Computed values

formula, case, theory, remark, result
aqueous cleavage of the Si-O bond of Si(OH)3-OC2H5 (a cluster model of deposited SiO2) by water (helped by H3PO4), "associative pathway, 3 additional explicit waters, etchant concentration 1 mol/L", ωB97M-V/SMD//B3LYP-D4, this method missed its lab check, relative electronic energy of the pre-reactive complex (separated reactants set to zero) -47.8 kJ/mol; electronic energy ΔE of transition state 1 (hydrogen transfer and Si–O bond formation) referenced to the free reactants -8.1 kJ/mol; first-intermediate (adduct) electronic energy relative to the free reactants -14.6 kJ/mol; electronic energy ΔE of the second TS (transfer of H) measured from the separated reactants -5.2 kJ/mol; electronic energy change on forming the second intermediate (an adduct) from the isolated reactants -14.7 kJ/mol; electronic energy of the third transition state (Si–O bond breaking) with respect to the separated reactants -13.1 kJ/mol
"amorphous mixed oxide of indium, gallium and zinc in the atomic proportions 3:1:1", "O atom (bonded to 3 In and 1 Ga; 2.77 Å from the defect) at an O vacancy holding one H (charge +1; as H on metal; the missing O was bonded to 4 In; nearest metals In at 2.1 Å, In at 2.2 Å, In at 2.6 Å, In at 2.6 Å and In at 3.7 Å)", r2SCAN meta-GGA, "not checked against measurements; a learned potential made the glass; without the cell's charged background, about 0.2 eV higher per unit of positive charge; with the core hole its sign may differ", "O 1s binding energy shift without final-state effects, relative to the O average in the defect-free film 0.03 eV; O 1s binding energy shift in the initial-state approximation, relative to the same atom without the defect -0.03 eV"